Calculated properties

Within HSE, manganese replacing aluminum in 2H delafossite AlCuO₂ (1 of 8 replaced) is found to have a calculated widest gap near the Fermi level of 1.976 eV, a net spin moment of the cell of 4 μB and a largest spin moment on one atom of 3.930 μB. Within HSE, Al substituting for Cd in Fr2CdSe2 (space group Ibam) (1 in 6) is found to have a calculated widest gap near the Fermi level of 2.242 eV and a calculated gap between filled and empty levels of 0.000 eV. Within r2SCAN+rVV10, Zn₂MgSrF₈ (space group Cmmm) is found to have a calculated widest gap near the Fermi level of 5.402 eV and a calculated gap between filled and empty levels of 5.402 eV. Nitrogen replacing oxygen (site 4 of 4) in TaScO₄ (space group P2₁) (x_N = 12.5%) was studied in PBE0 (remark: doubtful), where its calculated widest gap near the Fermi level equals 3.081 eV. Within HSE12, rhenium replacing yttrium in 2H delafossite CuYO₂ (1 of 8 replaced) (remark: doubtful) is found to have a calculated widest gap near the Fermi level of 1.692 eV. Measurements on undoped CuYO2 (phase not stated) find an optical gap of 3.5 eV. Within HSE, Se substituting for Br in CsGeBiBr6 (space group P312) (1 in 18) is found to have a calculated widest gap near the Fermi level of 1.982 eV, a calculated gap between filled and empty levels of 1.045 eV, a net spin moment of the cell of 1 μB and a largest spin moment on one atom of 0.252 μB. Neutral interstitial xenon in HgNaSe (space group C2/m) (supercell size: 24 atoms) was studied in DD-r2SCANH (remark: doubtful: the cell, or its vacuum, may be too small for this result), where its calculated widest gap near the Fermi level equals 2.050 eV and its calculated gap between filled and empty levels equals 2.050 eV. Within DD-r2SCANH, chlorine replacing nitrogen (site 1 of 2) in orthorhombic BeSiN₂ (x_Cl = 3.12%) (remark: doubtful) is found to have a calculated widest gap near the Fermi level of 3.650 eV.